{"compound": "elementary step CH3C(CH)CH2* + O* → CH2C(CH)CH2* + OH* on Ru(10-15)", "method": "harmonic transition-state theory on r²SCAN+rVV10//rev-vdW-DF2", "remark": "the same calculation in rev-vdW-DF2 missed its lab check on barriers", "log10 of the site-normalized forward rate constant in s⁻¹ at unit coverages, 200 °C": -2.1, "log10 of the site-normalized forward rate constant in s⁻¹ at unit coverages, 300 °C": 0.4, "log10 of the site-normalized forward rate constant in s⁻¹ at unit coverages, 400 °C": 2.2, "log10 of the site-normalized backward rate constant in s⁻¹ at unit coverages, 300 °C": -2.5}
{"compound": "PO* → O* + P* on Si-terminated CoSi2(111)", "method": "harmonic transition-state theory on RPBE//rev-vdW-DF2", "log10(k_f/s⁻¹) at 200 °C": 3.3, "log10(k_f/s⁻¹) at 300 °C": 5.0, "log10(k_f/s⁻¹) at 400 °C": 6.2, "log10 of the site-normalized backward rate constant in s⁻¹ at unit coverages, 300 °C": 8.8}
{"compound": "dissociation of adsorbed CH3Br into adsorbed CH3 and adsorbed Br on the Si-terminated (021) surface of C49-TiSi2 (indexed with a < c < b)", "method": "harmonic transition-state theory on optB88-vdW//rev-vdW-DF2", "remark": "the same calculation in rev-vdW-DF2 missed its lab check on barriers", "log10(k_f/s⁻¹) at 200 °C": 7.7, "log10(k_f/s⁻¹) at 300 °C": 8.7, "log10(k_f/s⁻¹) at 400 °C": 9.4, "log10 of the site-normalized backward rate constant in s⁻¹ at unit coverages, 300 °C": -9.6, "log10 of the reaction probability per gas-surface collision at 300 °C": -3.3}
{"compound": "*MoO(C6H6) → *Mo(C6H6) + *O over Mo(111)", "method": "harmonic transition-state theory on RPBE//rev-vdW-DF2", "log10(k_f/s⁻¹) at 200 °C": 6.7, "log10(k_f/s⁻¹) at 300 °C": 7.8, "log10(k_f/s⁻¹) at 400 °C": 8.6, "log10 of the site-normalized backward rate constant in s⁻¹ at unit coverages, 300 °C": 6.2}
{"compound": "*NH2 → *NH + *H on the Al/Sc-terminated Al3Sc(111) facet", "method": "harmonic transition-state theory on optB88-vdW//rev-vdW-DF2", "remark": "the same calculation in rev-vdW-DF2 missed its lab check on barriers", "log10(k_f/s⁻¹) at 200 °C": 4.2, "log10(k_f/s⁻¹) at 300 °C": 5.8, "log10(k_f/s⁻¹) at 400 °C": 6.8, "log10 of the site-normalized backward rate constant in s⁻¹ at unit coverages, 300 °C": -1.0}
{"compound": "the reaction IrCl3* + Si* → IrCl2* + SiCl* on Ir(111)", "method": "harmonic transition-state theory on optB88-vdW//rev-vdW-DF2", "remark": "the same calculation in rev-vdW-DF2 missed its lab check on barriers; the barrier may be too low, as DFT didn't follow the whole path; a lower minimum lies just before the saddle", "log10 of the site-normalized forward rate constant in s⁻¹ at unit coverages, 200 °C": 11.7, "log10 of the site-normalized forward rate constant in s⁻¹ at unit coverages, 300 °C": 11.9, "log10 of the site-normalized forward rate constant in s⁻¹ at unit coverages, 400 °C": 11.9}
{"compound": "reaction CH3CH(a) → CH3C(a) + H(a) on IrSi(011), Si termination, b < a < c axis convention", "method": "harmonic transition-state theory on optB88-vdW//rev-vdW-DF2", "remark": "the same calculation in rev-vdW-DF2 missed its lab check on barriers", "log10(k_f/s⁻¹) at 200 °C": 1.5, "log10(k_f/s⁻¹) at 300 °C": 3.5, "log10(k_f/s⁻¹) at 400 °C": 5.0, "log10 of the site-normalized backward rate constant in s⁻¹ at unit coverages, 300 °C": 6.3}
{"compound": "splitting of chemisorbed CH3CH2CHC into adsorbed CH3CHCHC and a hydrogen adatom on Si-terminated WSi2(112) with the tetragonal structure", "method": "harmonic transition-state theory on r²SCAN+rVV10//rev-vdW-DF2", "remark": "the same calculation in rev-vdW-DF2 missed its lab check on barriers", "log10(k_f/s⁻¹) at 200 °C": 8.7, "log10(k_f/s⁻¹) at 300 °C": 9.5, "log10(k_f/s⁻¹) at 400 °C": 10.0, "log10 of the site-normalized backward rate constant in s⁻¹ at unit coverages, 300 °C": 2.1}
{"compound": "reaction Ru(CH3NC(CH3)NCH2)(Me-amd)* → Ru(Me-amd)* + CH3NC(CH3)NCH2* on Al-terminated RuAl(100)", "system": "Me-amd: N,N'-dimethylacetamidinate", "method": "harmonic transition-state theory on r²SCAN+rVV10//rev-vdW-DF2", "remark": "the same calculation in rev-vdW-DF2 missed its lab check on barriers; the barrier may be far too high, as the path may not begin at the reactant's lowest pose", "log10(k_f/s⁻¹) at 200 °C": -2.9, "log10(k_f/s⁻¹) at 300 °C": 0.0, "log10(k_f/s⁻¹) at 400 °C": 2.0, "log10 of the site-normalized backward rate constant in s⁻¹ at unit coverages, 300 °C": 4.6}
{"compound": "*Al(CH3)3Cl → *Al(CH3)3 + *Cl on the Al/Ni-terminated NiAl(110) facet", "method": "harmonic transition-state theory on r²SCAN+rVV10//rev-vdW-DF2", "remark": "the same calculation in rev-vdW-DF2 missed its lab check on barriers; only an estimate, as no saddle converged", "log10(k_f/s⁻¹) at 200 °C": 11.3, "log10(k_f/s⁻¹) at 300 °C": 11.8, "log10(k_f/s⁻¹) at 400 °C": 12.1, "log10 of the site-normalized backward rate constant in s⁻¹ at unit coverages, 300 °C": 8.3}
{"compound": "*SiHF2 → *SiF2 + *H over W(110)", "method": "harmonic transition-state theory on optB88-vdW//rev-vdW-DF2", "remark": "the same calculation in rev-vdW-DF2 missed its lab check on barriers", "log10(k_f/s⁻¹) at 200 °C": 12.3, "log10(k_f/s⁻¹) at 300 °C": 12.4, "log10(k_f/s⁻¹) at 400 °C": 12.6, "log10 of the site-normalized backward rate constant in s⁻¹ at unit coverages, 300 °C": 11.0}
{"compound": "*CCHCHCHCCH2CH2CO → *CCHCHCHCCHCH2CO + *H over Rh(211)", "method": "harmonic transition-state theory on rev-vdW-DF2", "remark": "this method missed its lab check on barriers", "log10(k_f/s⁻¹) at 200 °C": 9.3, "log10(k_f/s⁻¹) at 300 °C": 9.9, "log10(k_f/s⁻¹) at 400 °C": 10.3, "log10 of the site-normalized backward rate constant in s⁻¹ at unit coverages, 300 °C": 5.6}
{"compound": "the reaction CCHCHCHCHC* → CHCHCHC* + CHC* on Ru/Si-terminated CsCl-type RuSi(110)", "method": "harmonic transition-state theory on rev-vdW-DF2", "remark": "this method missed its lab check on barriers", "log10(k_f/s⁻¹) at 200 °C": -0.8, "log10(k_f/s⁻¹) at 300 °C": 1.6, "log10(k_f/s⁻¹) at 400 °C": 3.4, "log10 of the site-normalized backward rate constant in s⁻¹ at unit coverages, 300 °C": 7.6}
{"compound": "decomposition of surface-bound NHNH to 2 surface-bound NH fragments on the Cu(111) facet", "method": "harmonic transition-state theory on RPBE//rev-vdW-DF2", "log10(k_f/s⁻¹) at 200 °C": 3.9, "log10(k_f/s⁻¹) at 300 °C": 5.5, "log10(k_f/s⁻¹) at 400 °C": 6.5, "log10 of the site-normalized backward rate constant in s⁻¹ at unit coverages, 300 °C": -1.2, "log10 of the reaction probability per gas-surface collision at 300 °C": -10.9}
{"compound": "*PF2 → *PF + *F on the Ni/Si-terminated NiSi(111) facet", "method": "harmonic transition-state theory on rev-vdW-DF2", "remark": "this method missed its lab check on barriers; the surface itself rearranges", "log10(k_f/s⁻¹) at 200 °C": 8.1, "log10(k_f/s⁻¹) at 300 °C": 8.8, "log10(k_f/s⁻¹) at 400 °C": 9.4, "log10 of the site-normalized backward rate constant in s⁻¹ at unit coverages, 300 °C": -4.1}
{"compound": "reaction Rh(acac)(CO)2* → Rh(acac)(CO)* + CO* on Si-terminated MnP-type RhSi(011) (axes b < a < c)", "system": "acac: acetylacetonate", "method": "harmonic transition-state theory on optB88-vdW//rev-vdW-DF2", "remark": "the same calculation in rev-vdW-DF2 missed its lab check on barriers; a lower path, on which other bonds change too, may exist", "log10(k_f/s⁻¹) at 200 °C": 3.9, "log10(k_f/s⁻¹) at 300 °C": 5.5, "log10(k_f/s⁻¹) at 400 °C": 6.7, "log10 of the site-normalized backward rate constant in s⁻¹ at unit coverages, 300 °C": 2.2, "log10 of the reaction probability per gas-surface collision at 300 °C": 0.0}
{"compound": "surface decomposition of CNH2* to CNH* + H* on the Al termination of Al3Ta(110)", "method": "harmonic transition-state theory on rev-vdW-DF2", "remark": "this method missed its lab check on barriers", "log10(k_f/s⁻¹) at 200 °C": 2.8, "log10(k_f/s⁻¹) at 300 °C": 4.7, "log10(k_f/s⁻¹) at 400 °C": 6.0}
{"compound": "bond scission in CH3OH* to give CH3* and OH* on the N-terminated ε-TaN(10-11) slab", "method": "harmonic transition-state theory on rev-vdW-DF2", "remark": "this method missed its lab check on barriers", "log10(k_f/s⁻¹) at 200 °C": 3.3, "log10(k_f/s⁻¹) at 300 °C": 5.0, "log10(k_f/s⁻¹) at 400 °C": 6.2, "log10 of the site-normalized backward rate constant in s⁻¹ at unit coverages, 300 °C": -14.4, "log10 of the reaction probability per gas-surface collision at 300 °C": 0.0}
{"compound": "the reaction Al(CH3)(Cp)* → Al(Cp)* + CH3* on Al-terminated Al3Ti(110)", "method": "harmonic transition-state theory on RPBE//rev-vdW-DF2", "log10(k_f/s⁻¹) at 200 °C": 11.8, "log10(k_f/s⁻¹) at 300 °C": 12.0, "log10(k_f/s⁻¹) at 400 °C": 12.1, "log10 of the site-normalized backward rate constant in s⁻¹ at unit coverages, 300 °C": 9.0}
{"compound": "the reaction Al(EtCp)Cl2* → AlCl2* + (EtCp)* on Al/Ir-terminated IrAl(110)", "method": "harmonic transition-state theory on r²SCAN+rVV10//rev-vdW-DF2", "remark": "the same calculation in rev-vdW-DF2 missed its lab check on barriers", "log10(k_f/s⁻¹) at 200 °C": 5.9, "log10(k_f/s⁻¹) at 300 °C": 7.3, "log10(k_f/s⁻¹) at 400 °C": 8.3, "log10 of the site-normalized backward rate constant in s⁻¹ at unit coverages, 300 °C": 7.8, "log10 of the reaction probability per gas-surface collision at 300 °C": 0.0}
{"compound": "reaction cyclo[CCHCHCHCH]* → cyclo[CCCHCHCH]* + H* on Si-terminated Mo3Si(110)", "method": "harmonic transition-state theory on r²SCAN+rVV10//rev-vdW-DF2", "remark": "the same calculation in rev-vdW-DF2 missed its lab check on barriers", "log10(k_f/s⁻¹) at 200 °C": 3.6, "log10(k_f/s⁻¹) at 300 °C": 5.3, "log10(k_f/s⁻¹) at 400 °C": 6.5, "log10 of the site-normalized backward rate constant in s⁻¹ at unit coverages, 300 °C": 8.1}
{"compound": "reaction star-C4* → CCC* + C* on Si-terminated tetragonal MoSi2(112)", "system": "star-C4: three bare carbon atoms around a fourth", "method": "harmonic transition-state theory on rev-vdW-DF2", "remark": "this method missed its lab check on barriers; the surface itself rearranges", "log10(k_f/s⁻¹) at 200 °C": 3.8, "log10(k_f/s⁻¹) at 300 °C": 5.6, "log10(k_f/s⁻¹) at 400 °C": 6.8, "log10 of the site-normalized backward rate constant in s⁻¹ at unit coverages, 300 °C": 2.7}
{"compound": "reaction cyclo[CCHCH2CHCHCHCHCH]* → CHCHCHCHCHCH2CHC* on Al-terminated θ-CuAl2(001)", "method": "harmonic transition-state theory on RPBE//rev-vdW-DF2", "log10(k_f/s⁻¹) at 200 °C": 0.8, "log10(k_f/s⁻¹) at 300 °C": 3.0, "log10(k_f/s⁻¹) at 400 °C": 4.5, "log10 of the reverse rate constant in s⁻¹ at 300 °C": -0.1}
{"compound": "the reaction Rh(Me-amd)(CO)2* → Rh(CO)2* + Me-amd* on Al/Rh-terminated RhAl(110)", "system": "Me-amd: N,N'-dimethylacetamidinate", "method": "harmonic transition-state theory on rev-vdW-DF2", "remark": "this method missed its lab check on barriers", "log10(k_f/s⁻¹) at 200 °C": 12.2, "log10(k_f/s⁻¹) at 300 °C": 12.4, "log10(k_f/s⁻¹) at 400 °C": 12.4, "log10 of the site-normalized backward rate constant in s⁻¹ at unit coverages, 300 °C": 5.3, "log10 of the reaction probability per gas-surface collision at 300 °C": 0.0}